Relaxed structures from a DFT study of Hg on Zn's site at the threading screw (c-type) dislocation in ZnO (P63mc)

They can include metastable forms and reference structures, such as a clean host or a free molecule. Learned potentials proposed many of the starting structures, and made any amorphous part.

The defect in the dipole's cell (HgO336Zn335), relaxed in r2SCAN:
672
Lattice="17.7143 -19.567 2.6031 20.9673 19.567 -2.603 0 0 10.4225" pbc="T T T"
O 27.647 12.123 -1.491
O 18.045 12.11 -1.395
O 16.452 14.878 -1.389
O 21.231 12.129 -1.263
O 24.444 12.131 -1.296
O 19.616 14.962 -1.16
Zn 14.755 10.242 -1.06
O 22.837 14.952 -1.102
Zn 27.7 10.242 -0.915
Zn 16.375 12.993 -0.854
Zn 26.089 7.437 -0.779
Zn 16.394 7.483 -0.849
Zn 18.002 10.242 -0.788
O 21.222 17.764 -0.839
Zn 19.61 7.443 -0.663
Zn 21.227 10.249 -0.673
Zn 24.465 10.248 -0.715
Zn 26.088 13.043 -0.704
Zn 17.99 4.656 -0.572
Zn 22.853 7.446 -0.637
Zn 22.843 13.047 -0.595
Zn 19.604 13.058 -0.646
Zn 17.962 15.851 -0.551
Zn 24.49 4.643 -0.526
Zn 21.232 4.658 -0.469
Zn 21.216 15.838 -0.404
Zn 19.62 1.883 -0.223
Zn 22.863 1.877 -0.211
O 5.128 4.646 -0.108
O 32.334 1.906 -0.006
Zn 24.432 -0.899 0.149
Zn 1.872 0.899 0.094
Zn 5.113 0.888 0.097
Zn 37.302 0.895 0.133
O 8.304 4.77 0.09
Zn 14.595 -0.885 0.192
Zn 27.64 -0.877 0.229
Zn 8.311 0.844 0.195
Zn 33.969 0.896 0.235
O 9.767 2.125 0.178
O 34.055 4.671 0.221
O 9.993 7.453 0.425
Zn 16.345 -3.66 0.526
Zn 6.728 3.661 0.504
O 11.453 -4.641 0.621
Zn 26.047 -3.684 0.569
O 11.647 4.644 0.61
O 11.598 10.255 0.573
O 30.981 -4.646 0.697
O 30.845 4.675 0.68
Zn 30.863 -1.547 0.82
Zn 11.537 1.54 0.758
O 13.216 7.465 0.792
Zn 13.128 -3.584 0.863
Zn 32.508 3.597 0.925
Zn 9.828 3.92 0.932
Zn 8.282 6.574 0.862
O 29.243 7.448 0.914
O 14.811 10.276 0.921
Zn 27.604 -6.586 0.956
Zn 29.154 -3.931 1.011
O 8.277 -4.614 1.091
O 13.443 1.995 1.087
O 27.608 4.617 1.146
O 14.833 4.697 1.145
O 16.426 7.472 1.129
O 27.629 10.246 1.063
O 16.398 13.115 1.121
Zn 11.564 -6.495 1.245
O 32.78 -1.982 1.152
O 9.954 -1.715 1.203
O 29.322 1.733 1.232
Zn 11.541 6.523 1.224
O 26.026 7.442 1.196
O 18.018 10.287 1.189
Zn 30.869 -6.519 1.331
Zn 30.934 6.513 1.347
O 19.611 7.443 1.316
O 22.824 7.446 1.343
O 21.218 10.273 1.305
O 24.425 10.274 1.262
O 19.612 13.108 1.332
O 26.034 13.091 1.277
Zn 9.95 -9.32 1.38
O 5.096 -4.616 1.404
O 17.991 4.613 1.408
Zn 13.141 9.337 1.391
O 22.82 13.09 1.383
O 17.987 15.929 1.427
Zn 9.97 -3.692 1.511
Zn 29.34 3.718 1.492
O 21.21 4.622 1.511
O 24.435 4.617 1.458
Zn 29.303 9.315 1.535
Zn 8.347 -6.512 1.614
O 6.709 -1.813 1.581
Zn 14.736 12.141 1.553
O 21.208 15.897 1.573
Zn 32.484 -3.812 1.735
O 3.494 -1.811 1.74
O 35.701 -1.766 1.711
O 16.349 1.771 1.672
O 26.029 1.811 1.65
Zn 13.147 3.827 1.663
Zn 27.695 6.508 1.699
Zn 14.755 6.587 1.661
Zn 16.366 9.352 1.709
Zn 27.662 12.082 1.749
O 19.583 1.81 1.757
O 22.816 1.814 1.771
Zn 26.061 9.312 1.8
Zn 17.967 12.149 1.836
Zn 16.306 14.971 1.805
Zn 17.972 6.522 1.91
Zn 19.592 9.328 1.895
Zn 22.831 9.328 1.93
Zn 24.446 12.125 1.934
Zn 6.754 -3.744 2.006
Zn 16.334 3.724 2.003
Zn 21.212 6.529 2.015
Zn 24.455 6.526 1.956
Zn 21.202 12.131 1.966
O 17.925 -0.991 2.092
O 21.199 -0.98 2.089
O 24.463 -0.989 2.138
O 1.874 0.979 2.077
O 5.136 0.981 2.085
O 37.291 0.996 2.116
Zn 26.091 3.746 2.063
Zn 19.561 14.938 2.074
Zn 22.82 14.915 2.128
Zn 3.501 -3.736 2.172
O 14.562 -1.047 2.225
O 27.685 -1.043 2.243
O 8.358 1.009 2.195
Zn 19.581 3.737 2.188
Zn 22.83 3.738 2.203
Zn 8.261 -0.928 2.279
Zn 33.986 -0.945 2.339
Zn 11.061 -0.647 2.26
Zn 30.399 0.649 2.312
Zn 27.539 0.861 2.314
Zn 14.628 0.96 2.294
O 33.948 1.056 2.268
O 19.591 -14.917 2.436
O 19.576 -3.753 2.373
O 22.828 -3.756 2.399
Zn 5.12 -0.96 2.442
Zn 21.183 17.697 2.384
O 16.329 -14.913 2.525
O 16.324 -3.751 2.504
Zn 1.88 -0.95 2.488
Zn 37.314 -0.943 2.488
Zn 17.955 0.948 2.464
Zn 21.196 0.949 2.5
Zn 24.424 0.95 2.491
O 6.755 3.751 2.494
O 17.968 -12.131 2.629
O 21.212 -12.126 2.602
O 19.589 -9.328 2.641
O 17.968 -6.527 2.613
O 21.203 -6.531 2.561
O 26.076 -3.77 2.557
O 24.426 -12.088 2.726
O 22.819 -9.316 2.677
O 24.451 -6.547 2.665
O 11.545 1.115 2.7
O 14.73 -12.105 2.815
O 16.358 -9.333 2.756
O 14.728 -6.567 2.817
Zn 19.564 -1.83 2.808
Zn 22.816 -1.834 2.835
O 30.851 -1.135 2.754
Zn 3.501 1.824 2.805
O 8.352 6.561 2.838
O 26.071 -9.346 2.869
O 27.674 -6.574 2.932
O 13.078 -3.795 2.851
Zn 16.292 -1.805 2.858
Zn 6.72 1.821 2.916
Zn 35.669 1.813 2.899
O 9.953 3.845 2.883
O 32.473 3.809 2.915
Zn 17.974 -15.885 3.008
Zn 21.208 -15.892 2.993
O 13.109 -9.309 3.016
O 29.273 -3.861 2.962
Zn 26.039 -1.841 2.984
O 9.992 9.311 3.025
O 11.483 -12.099 3.118
Zn 17.973 -4.622 3.126
Zn 21.194 -4.629 3.072
Zn 5.104 4.626 3.113
Zn 14.747 -15.9 3.174
Zn 19.596 -13.089 3.182
Zn 22.811 -13.091 3.233
Zn 19.594 -7.447 3.232
O 11.49 -6.505 3.225
Zn 24.417 -4.64 3.161
Zn 9.82 1.915 3.222
O 11.604 6.492 3.206
Zn 16.372 -13.088 3.284
Zn 17.994 -10.278 3.302
Zn 21.201 -10.27 3.268
Zn 22.802 -7.438 3.264
O 30.926 -6.494 3.313
Zn 14.776 -4.669 3.321
Zn 29.146 -1.929 3.306
O 30.883 6.563 3.325
Zn 24.398 -10.242 3.393
O 9.882 -9.308 3.358
Zn 16.394 -7.458 3.352
Zn 13.194 -1.934 3.414
O 29.187 4.109 3.441
Zn 8.256 4.676 3.397
Zn 34.166 4.683 3.387
O 13.21 9.289 3.37
Zn 13.155 -13.062 3.53
Zn 14.774 -10.253 3.486
Zn 26.005 -7.469 3.454
Zn 27.575 -4.686 3.475
O 9.764 -3.838 3.48
Zn 32.591 1.94 3.474
O 29.248 9.329 3.514
O 14.82 12.108 3.529
Zn 27.644 -10.244 3.65
Zn 13.169 -7.444 3.647
O 8.247 -6.547 3.594
O 13.142 3.582 3.631
O 14.791 6.458 3.635
Zn 9.927 7.442 3.643
O 32.47 -3.574 3.704
O 27.591 6.61 3.678
O 16.412 9.287 3.685
O 27.629 12.116 3.728
Zn 11.559 -10.253 3.792
Zn 29.249 -7.434 3.76
Zn 11.544 -4.62 3.819
O 26.013 9.347 3.778
Zn 11.542 10.253 3.808
O 18.019 12.121 3.812
O 16.427 14.954 3.778
Zn 30.808 -4.63 3.945
Zn 11.476 4.638 3.864
Zn 30.996 4.678 3.903
O 18.001 6.467 3.888
O 24.418 6.488 3.939
O 19.617 9.296 3.872
O 22.824 9.31 3.91
O 21.223 12.13 3.946
O 24.433 12.153 3.913
Zn 9.949 -7.453 4.011
O 6.675 -3.649 3.995
O 11.344 -1.38 3.973
O 30.801 1.324 4.014
O 16.371 3.647 3.98
O 21.213 6.487 3.993
Zn 13.124 7.439 4.041
O 26.021 3.662 4.063
Zn 29.319 7.458 4.119
O 19.612 14.951 4.057
O 22.837 14.959 4.108
O 3.46 -3.674 4.151
Hg 28.649 2.255 4.246
O 19.588 3.679 4.166
O 22.802 3.679 4.184
Zn 14.751 10.245 4.152
O 8.178 -0.794 4.259
O 33.955 -0.823 4.343
O 14.608 0.841 4.293
Zn 14.687 4.611 4.337
Zn 27.687 10.236 4.305
Zn 16.358 13.062 4.321
Zn 8.27 -4.764 4.373
Zn 9.555 -2.145 4.352
Zn 32.119 -1.7 4.395
O 5.056 -0.88 4.421
O 27.316 0.605 4.386
O 17.925 0.89 4.44
Zn 12.767 1.725 4.352
Zn 16.349 7.436 4.357
Zn 26.024 7.511 4.445
Zn 17.975 10.247 4.412
O 21.225 17.761 4.365
O 1.844 -0.891 4.467
O 37.277 -0.882 4.465
O 21.158 0.89 4.478
O 24.331 0.865 4.468
Zn 27.585 4.845 4.453
Zn 19.58 7.445 4.544
Zn 21.207 10.251 4.537
Zn 24.436 10.278 4.499
Zn 26.08 13.058 4.508
Zn 5.097 -4.654 4.63
Zn 17.934 4.644 4.642
Zn 22.821 7.458 4.576
Zn 19.59 13.047 4.563
Zn 22.829 13.056 4.617
Zn 21.189 4.665 4.741
Zn 24.425 4.666 4.682
Zn 17.959 15.829 4.67
O 16.348 -1.873 4.846
O 19.589 -1.876 4.789
O 22.841 -1.888 4.816
Zn 35.584 -1.842 4.843
O 3.527 1.872 4.786
Zn 16.233 1.858 4.802
Zn 21.213 15.837 4.801
Zn 6.673 -1.873 4.904
O 6.824 1.859 4.9
O 35.7 1.888 4.889
O 17.971 -15.81 4.988
O 21.22 -15.82 4.973
Zn 3.463 -1.88 4.977
O 26.105 -1.929 4.967
Zn 19.534 1.881 4.98
Zn 22.755 1.888 5.016
Zn 25.91 1.869 4.993
O 21.214 -4.656 5.052
O 24.468 -4.677 5.144
O 17.965 -4.647 5.105
O 5.158 4.638 5.096
O 14.729 -15.807 5.153
O 19.602 -13.039 5.161
O 22.838 -13.036 5.214
O 21.218 -10.243 5.247
O 19.596 -7.446 5.211
O 22.837 -7.446 5.243
O 29.452 -1.919 5.237
O 10.156 1.877 5.153
O 16.358 -13.032 5.263
O 17.989 -10.256 5.279
O 16.384 -7.478 5.329
O 14.79 -4.764 5.3
Zn 17.976 -0.887 5.315
Zn 21.213 -0.901 5.317
Zn 1.894 0.9 5.305
Zn 5.154 0.89 5.314
Zn 37.333 0.897 5.338
Zn 17.966 -17.734 5.419
O 24.452 -10.233 5.369
O 26.085 -7.466 5.431
O 27.735 -4.682 5.446
O 13.323 -2.119 5.389
Zn 24.465 -0.91 5.359
Zn 14.778 -0.841 5.408
Zn 8.499 0.883 5.399
O 8.414 4.645 5.366
O 34.145 4.792 5.368
O 13.129 -12.981 5.505
O 14.74 -10.219 5.464
Zn 27.78 -0.988 5.522
Zn 34.125 0.864 5.464
O 32.673 2.146 5.472
O 13.105 -7.44 5.63
Zn 19.598 -3.677 5.607
Zn 22.831 -3.693 5.628
O 10.007 7.44 5.623
Zn 19.601 -14.943 5.669
O 29.341 -7.465 5.741
Zn 16.366 -3.659 5.717
Zn 6.748 3.657 5.735
Zn 16.38 -14.94 5.766
Zn 21.208 -12.124 5.835
O 11.506 -10.226 5.772
Zn 17.998 -6.478 5.84
Zn 21.21 -6.485 5.796
O 11.445 -4.634 5.816
Zn 26.054 -3.716 5.806
O 11.637 4.64 5.836
O 11.6 10.241 5.787
Zn 18.002 -12.136 5.864
Zn 19.604 -9.303 5.874
Zn 22.809 -9.297 5.916
Zn 24.433 -6.5 5.904
O 30.977 -4.658 5.918
O 30.79 4.645 5.898
Zn 14.8 -12.103 6.036
Zn 24.401 -12.105 5.974
Zn 16.411 -9.327 5.991
O 9.878 -7.448 5.993
Zn 11.55 -1.539 5.967
Zn 30.866 1.536 5.986
O 13.204 7.439 6.016
Zn 26.038 -9.319 6.102
Zn 14.817 -6.568 6.07
Zn 13.265 -3.916 6.141
Zn 9.963 3.581 6.075
Zn 8.336 6.487 6.057
O 29.232 7.477 6.104
O 14.811 10.247 6.13
Zn 13.178 -9.309 6.248
Zn 27.66 -6.516 6.153
Zn 29.289 -3.625 6.154
Zn 32.623 3.93 6.215
O 8.255 -4.687 6.348
O 9.645 -1.989 6.295
O 14.812 4.612 6.309
O 16.411 7.437 6.333
O 27.645 10.287 6.284
O 16.449 13.02 6.301
Zn 11.595 -12.096 6.37
Zn 11.554 -6.515 6.427
O 13.133 1.714 6.422
O 28.978 1.931 6.446
O 27.612 4.695 6.418
O 26.018 7.476 6.422
O 18.029 10.24 6.39
O 32.473 -1.707 6.478
Zn 11.526 6.493 6.462
Zn 30.906 6.524 6.528
O 19.618 7.43 6.523
O 21.227 10.266 6.516
O 24.43 10.287 6.477
O 19.63 13.088 6.544
O 26.053 13.107 6.488
Zn 9.957 -9.321 6.588
Zn 30.858 -6.501 6.569
O 5.093 -4.601 6.61
O 17.992 4.616 6.625
O 22.829 7.444 6.555
Zn 13.142 9.314 6.6
O 22.836 13.091 6.595
Zn 13.119 3.691 6.728
O 21.22 4.618 6.722
O 24.44 4.616 6.661
Zn 29.312 9.337 6.747
Zn 14.756 12.114 6.746
O 18.03 15.918 6.659
Zn 32.45 -3.68 6.798
O 35.724 -1.81 6.839
O 16.376 1.814 6.8
Zn 14.743 6.51 6.834
O 21.243 15.894 6.78
Zn 8.336 -6.578 6.863
Zn 9.942 -3.822 6.869
O 6.736 -1.765 6.876
Zn 29.292 3.791 6.942
Zn 16.366 9.318 6.91
O 3.498 -1.802 6.959
O 19.588 1.814 6.963
O 22.821 1.81 6.995
O 26.041 1.773 6.953
Zn 27.692 6.591 6.956
Zn 26.073 9.353 7.023
Zn 18.009 12.087 7.049
Zn 17.972 6.524 7.119
Zn 19.609 9.31 7.107
Zn 22.843 9.326 7.143
Zn 24.469 12.14 7.148
Zn 16.435 14.814 7.058
Zn 6.753 -3.718 7.206
Zn 16.333 3.744 7.225
Zn 21.22 6.524 7.228
Zn 24.459 6.524 7.172
Zn 21.226 12.122 7.18
O 17.957 -0.98 7.303
O 21.218 -0.979 7.3
O 24.484 -0.999 7.345
O 1.894 0.981 7.288
O 5.167 0.995 7.297
O 37.317 0.987 7.325
Zn 26.095 3.726 7.267
Zn 19.613 14.915 7.283
Zn 22.856 14.916 7.34
O 17.98 -17.686 7.401
Zn 3.5 -3.729 7.389
O 14.734 -1.01 7.409
O 8.531 1.051 7.432
Zn 19.588 3.739 7.394
Zn 22.841 3.737 7.423
O 27.83 -1.089 7.535
Zn 8.456 -0.956 7.501
Zn 34.176 -0.923 7.544
Zn 31.385 -0.622 7.543
Zn 12.026 0.642 7.475
Zn 14.825 0.927 7.495
O 34.104 1.014 7.463
O 19.608 -14.919 7.649
O 22.843 -3.764 7.609
O 19.594 -3.749 7.588
Zn 27.746 0.917 7.58
Zn 21.257 17.69 7.602
O 16.352 -14.907 7.745
O 16.342 -3.75 7.707
Zn 37.318 -0.952 7.683
Zn 1.879 -0.948 7.699
Zn 5.127 -0.945 7.667
Zn 21.196 0.95 7.714
Zn 24.432 0.936 7.726
Zn 17.962 0.96 7.662
O 6.77 3.752 7.713
O 17.985 -12.128 7.842
O 21.23 -12.133 7.815
O 17.979 -6.529 7.82
O 21.215 -6.538 7.774
O 26.088 -3.784 7.783
O 24.468 -12.134 7.948
O 19.601 -9.331 7.853
O 22.837 -9.334 7.893
O 24.457 -6.55 7.881
O 11.544 -1.12 7.913
O 14.766 -12.062 8.014
O 16.375 -9.32 7.968
O 14.748 -6.557 8.047
Zn 19.589 -1.827 8.024
Zn 22.836 -1.841 8.041
O 30.92 1.142 7.972
Zn 3.525 1.83 8.011
O 8.365 6.567 8.032
O 26.079 -9.355 8.078
O 27.694 -6.588 8.127
O 13.141 -3.844 8.093
O 29.342 -3.825 8.14
Zn 16.371 -1.821 8.132
Zn 26.09 -1.842 8.135
Zn 6.799 1.805 8.065
O 10.014 3.795 8.063
Zn 17.99 -15.886 8.223
Zn 21.228 -15.892 8.203
O 13.112 -9.302 8.228
Zn 35.741 1.832 8.168
O 32.508 3.871 8.162
O 9.986 9.309 8.237
Zn 17.992 -4.626 8.327
Zn 21.21 -4.635 8.283
Zn 5.117 4.617 8.335
Zn 14.754 -15.895 8.367
Zn 19.609 -13.091 8.396
Zn 22.827 -13.101 8.449
O 11.489 -12.092 8.353
Zn 19.603 -7.451 8.443
O 11.491 -6.487 8.411
Zn 24.429 -4.645 8.388
Zn 13.271 -1.915 8.436
O 11.601 6.503 8.442
Zn 16.384 -13.08 8.492
Zn 18.005 -10.277 8.517
Zn 21.211 -10.276 8.481
Zn 22.813 -7.452 8.476
O 30.928 -6.517 8.549
Zn 32.641 1.936 8.482
Zn 8.316 4.668 8.533
O 30.848 6.512 8.508
Zn 24.42 -10.275 8.598
O 9.887 -9.28 8.569
Zn 16.415 -7.455 8.58
Zn 14.838 -4.673 8.608
Zn 27.64 -4.686 8.615
Zn 9.896 1.934 8.626
O 13.209 9.304 8.58
Zn 14.79 -10.222 8.704
Zn 26.022 -7.473 8.653
Zn 29.239 -1.959 8.683
O 13.325 3.837 8.697
Zn 34.208 4.689 8.676
O 29.25 9.301 8.726
O 14.83 12.102 8.728
Zn 13.206 -12.981 8.764
Zn 13.169 -7.433 8.849
O 8.301 -6.453 8.838
O 32.65 -3.831 8.77
O 9.947 -3.581 8.837
O 14.843 6.545 8.814
Zn 27.645 -10.264 8.859
O 29.303 3.598 8.918
O 27.657 6.469 8.926
Zn 9.924 7.441 8.865
O 16.431 9.319 8.89
Zn 11.557 -10.234 9.009
Zn 29.25 -7.449 8.981
Zn 11.545 4.619 9.035
O 26.043 9.298 8.998
Zn 11.537 10.246 9.016
Zn 11.614 -4.634 9.071
Zn 30.881 -4.627 9.122
Zn 30.98 4.647 9.135
O 18.024 6.477 9.101
O 24.444 6.469 9.149
O 19.636 9.292 9.086
O 22.838 9.301 9.121
Zn 9.969 -7.431 9.244
O 6.716 -3.643 9.184
O 31.069 -1.37 9.247
O 11.744 1.375 9.188
O 16.414 3.649 9.215
O 26.059 3.645 9.244
O 21.236 6.481 9.206
Zn 13.141 7.45 9.232
O 3.496 -3.674 9.367
O 19.628 3.677 9.373
O 22.846 3.677 9.4
Zn 29.327 7.437 9.36
Zn 8.4 -4.606 9.541
O 8.475 -0.837 9.5
O 34.253 -0.794 9.525
O 14.912 0.793 9.476
Zn 6.74 -7.425 9.558
Zn 32.865 -2.13 9.63
Zn 10.314 -1.724 9.557
O 5.153 -0.889 9.643
O 27.798 0.826 9.576
O 18.03 0.88 9.641
Zn 29.657 1.713 9.585
Zn 13.533 2.142 9.566
Zn 27.739 4.612 9.598
Zn 14.817 4.762 9.593
O 1.905 -0.892 9.677
O 37.375 -0.876 9.662
O 21.24 0.892 9.692
O 24.484 0.883 9.701
Zn 5.149 -4.635 9.843
Zn 6.847 -1.854 10.007
O 19.564 -1.873 10.005
O 22.823 -1.883 10.023
O 3.498 1.874 9.992
O 16.27 -1.86 10.116
O 26.057 -1.898 10.12
O 6.742 1.875 10.053
Zn 16.413 1.874 10.123
Zn 26.174 1.853 10.064
O 17.979 -15.811 10.203
O 21.228 -15.814 10.182
Zn 3.536 -1.874 10.18
Zn 35.762 -1.869 10.161
O 35.64 1.873 10.151
O 21.198 -4.652 10.263
O 17.935 -4.64 10.31
O 14.732 -15.803 10.356
O 19.597 -13.033 10.373
O 22.834 -13.045 10.426
O 19.577 -7.439 10.423
O 24.45 -4.666 10.366
O 12.941 -1.879 10.367
O 16.354 -13.022 10.472
O 17.971 -10.238 10.494
O 21.207 -10.242 10.458
O 22.822 -7.445 10.453
Zn 17.937 -0.89 10.532
Zn 21.194 -0.901 10.529
Zn 17.988 -17.736 10.634
O 24.436 -10.249 10.573
O 26.044 -7.503 10.63
O 16.341 -7.434 10.555
O 27.63 -4.787 10.594
O 14.68 -4.646 10.577
O 13.137 -12.988 10.738
O 14.732 -10.213 10.68
O 29.098 -2.148 10.656
O 13.085 -7.438 10.828
Zn 19.579 -3.678 10.816
Zn 22.813 -3.686 10.841
Zn 19.609 -14.938 10.879
Zn 16.388 -14.931 10.964
Zn 21.209 -12.124 11.046
O 11.495 -10.239 10.985
O 29.323 -7.464 10.965
Zn 21.197 -6.483 11.006
Zn 17.998 -12.122 11.074
Zn 19.597 -9.298 11.085
Zn 22.804 -9.299 11.122
Zn 17.982 -6.47 11.058
Zn 24.421 -6.496 11.107
Zn 24.407 -12.122 11.171
Zn 16.392 -9.294 11.204
O 9.886 -7.443 11.22
Zn 14.804 -12.09 11.263
Zn 26.018 -9.346 11.313
Zn 14.757 -6.489 11.266
Zn 13.164 -9.302 11.46
Zn 11.563 -12.12 11.561
O 17.955 -17.688 12.615
